First-principles data

With PBEsol, we obtain for a (11-20)-oriented rhombohedral ordered AlAs<sub>0.5</sub>Sb<sub>0.5</sub> surface (R3m) (t<sub>film</sub> = 10.5 Å) a CBM depth below vacuum of 4.58 eV. With r²SCAN, we obtain for a (10-10) film of Ti<sub>2</sub>Ga (approx. thickness 8 Å, Sn instead of the outermost Ga) a DOS near E<sub>F</sub> (about ±0.2 eV) of 0.860 states/eV per atom, a degree of spin polarisation around E<sub>F</sub> of -10.16 % and a largest single-site spin moment (m<sub>max</sub>) of 0.537 μ_B.